First-principles data

Crystal, Symmetry, Case, Theory, Remark, Result
CrNb4S8, P6_3/mmc, Co in dilute solid solution, r2SCAN, it replaces Cr, dissolution energy at saturation 0.07 eV; ΔV on adding the solute 0.5 Å³ per solute atom; solute magnetic moment 2.1 μ_B
TaW7, Im-3m, Ba in dilute solid solution, r2SCAN, it replaces W, dissolution energy at saturation 7.39 eV; ΔV on adding the solute 8.0 Å³ per solute atom
Ni3Ti-type ZrPd3, -, Ir in dilute solid solution, r2SCAN, it replaces Pd, dissolution energy at saturation -0.09 eV; ΔV on adding the solute -0.7 Å³ per solute atom
Cr2N, P-31m, dilute Si solute, r2SCAN, it replaces Cr, dissolution energy at saturation 2.15 eV; ΔV on adding the solute 2.3 Å³ per solute atom